Calculated properties

compound, case, theory, remark, surface work function prior to functionalisation [eV]
adsorbate-free Cu(100) surface, "ordered monolayer of the thiol C12H26S (R-SH → RS* + ½ H2, R = dodecyl), 5.26 molecules per nm², 2 per cell", r2SCAN+rVV10 on rev-vdW-DF2 geometries, not checked against measurements, 4.66